Simulation summary

* single-layer WSe₂ nanosheet, recoil ejection of Se from the surface, kick 50° from the outward normal at a random open azimuth to the Se atom, which has 3 Se-W bonds to the surface and is outermost, 1.51 nm² cell at 0 K, one trajectory after a recoil of 7.022 eV: r2SCAN molecular dynamics selenium height increase Δh at 271.16 fs 3.54 Å